DFT results

Crystal & Case & Functional & Remark & Segregation energy ΔE$_{seg}$ from a bulk Ru substitutional site (negative if bound) [eV] \\
\hline
Pt at the Σ7 (21-30)[0001] symmetric tilt grain boundary in hcp Ru & substituting for Ru 0.6 Å from the boundary plane, one solute atom per 0.61 nm² & DFT-r2SCAN & this method missed its lab check & -0.18 \\